Calculated properties

Crystal & Symmetry & Method & Static k value \\
\hline
Cu2CdTiSe4 & I-42m & r2SCAN+rVV10 & 14 \\
K2Ge(IO3)6 & P3 & r2SCAN & 6 \\
BaCa3Zr4O12 & R3 & r2SCAN & 31 \\
Mg2PbP2 & P-3m1 & r2SCAN+rVV10 & 47 \\
Hg2WO2(TeO3)2 & C2/c & HSE06 & 14 \\
PdGeO3 & Pmma & r2SCAN+rVV10 & 8 \\
LiAsO2 & Iba2 & r2SCAN & 6 \\
scheelite-type KReO4 & - & r2SCAN & 5 \\
Ba2BiSbO6 & R-3 & r2SCAN & 31 \\
Ag2BrCl & P4/mmm & r2SCAN & 13 \\
Nd2Ti2O5S2 & I4/mmm & r2SCAN & 87 \\
ZrTi2S6 & C2/m & r2SCAN+D4 & 77 \\